DFT results

We ran HSE on tetragonal RuRhCo2Al4 in I4/mmm, #139 (remark: without LO-TO splitting) and found that its top optical phonon is 442 cm⁻¹.
We ran SevenNet-l3i5 (machine-learned potential) on Ag2CuPO4 in P1 (remark: without LO-TO splitting) and found that its top optical phonon is 949 cm⁻¹.
When trigonal MgMnF6 in P312, #149 is calculated with MACE-MPA-0 (machine-learned potential) (remark: without LO-TO splitting), the top optical phonon is 548 cm⁻¹.
We ran PET-OMat-S (machine-learned potential) on cubic WHfO4 in P213, #198 (remark: without LO-TO splitting) and found that its top optical phonon is 777 cm⁻¹.